Calculated properties

hexagonal Hf2CBi(11-20) (P6_3/mmc) (5.1 Å thick film) was studied in r2SCAN+SOC, where its vacuum work function equals 4.0 eV.
Within DFT-PBEsol, the (100) surface of TaWMo (I4mm) (12.7 Å film) is found to have a vacuum work function of 4.3 eV.
tetragonal VMo4Ir5(110) (P4/mmm) (7.7 Å thick film) was studied in r2SCAN+SOC, where its vacuum work function equals 4.7 eV.
Within DFT-HSE06, the (11-20) surface of VTi3C3N (R3m) (4.5 Å film) is found to have a vacuum work function of 4.0 eV.
Within HSEsol, a (001) surface slab of NbRhPt3 (~8 Å thick ({110} of the parent tetragonal lattice)) is found to have a vacuum work function of 5.0 eV.
A (10-10) surface slab of Sc2Co3Al (thickness ≈ 9 Å, indices referred to the ordered cell, Ir substituted for the outermost Co) was studied in DFT-r2SCAN (remark: doubtful), where its vacuum work function equals 3.8 eV.
A (001) surface slab of Zr3Sn (roughly 10 Å in thickness, outermost Sn sites occupied by Al) was studied in DFT-r2SCAN, where its vacuum work function equals 4.0 eV.
Heusler MnCu2In(110) (6.5 Å thick film) was studied in r2SCAN+rVV10, where its vacuum work function equals 4.6 eV.